First-principles data

According to DFT-r2SCAN, the (001) facet of AgZn2GaSe4 (space group #6) (top layer AgSe, then GaSe and, on the other side, top layer ZnSe, then ZnSe and GaSe) has a mean surface energy of 0.25 J/m² and a mean tensile surface stress averaged over directions of 0.1 N/m.
At the DFT-r2SCAN level, the (110) facet of Zr5AlPb2 (space group #140) (top layer Zr2Pb2, then 2 Zr and, on the other side, top layer 2 Zr, then Pb) shows a mean surface energy of 1.43 J/m² and a mean tensile surface stress averaged over directions of 1.7 N/m.
According to DFT-r2SCAN, the (0001) facet of NiAs-type RhBi (top layer Bi, then Rh and, on the other side, top layer Rh, then Bi) has a mean surface energy of 1.33 J/m² and a mean tensile surface stress averaged over directions of 1.8 N/m.
At the DFT-r2SCAN level, the (110) facet of skutterudite LaRu4P12 (top layer half a layer of P, then 2 P) shows a mean surface energy of 1.65 J/m² and a mean tensile surface stress averaged over directions of 0.4 N/m.